* bare Cu(111) surface, ordered monolayer of the thiol C8H18S (R-SH → RS* + ½ H2, R = octyl), 4.55 molecules/nm², 1 per cell: BEEF-vdW on rev-vdW-DF2 geometries (remark: not checked against measurements) work function of the uncoated surface 4.97 eV
* bare Mo(110) surface, ordered monolayer of the amine C12H27N (R-NH2 → RNH2*, R = dodecyl), 3.58 molecules/nm², 1 per cell: optB88-vdW on rev-vdW-DF2 geometries (remark: not checked against measurements; noisy by about 0.05 eV) work function of the uncoated surface 4.85 eV
* bare W(110), ordered monolayer of the carboxylic acid C12H24O2 (R-COOH → RCOO* + ½ H2, R = undecyl), 4.04 molecules per nm², 2 per cell: optB88-vdW on rev-vdW-DF2 geometries (remark: not checked against measurements; noisy by about 0.05 eV) work function of the uncoated surface 5.07 eV